Simulation summary

A surface Zn atom (bonded to 3 O, and to C and Zn of the adsorbate; 1.2 Å below the adsorbate-free surface's top heavy atom) beside intact adsorbed ZnEt2 on hydroxylated wurtzite ZnO(0001), with 5.6 bridging OH per nm² (coverage 0.92 per nm²) was studied in r2SCAN+rVV10 (remark: the slab has an unscreened polarization field; at best metastable, as a reacted form is lower; a bond of the surface opens), where its shortest Zn–O bond length equals 1.98 Å, its maximum Zn–O bond length equals 1.99 Å, its d(Zn–C_ads) equals 2.25 Å and its length of the Zn–Zn bond to the adsorbate equals 2.60 Å.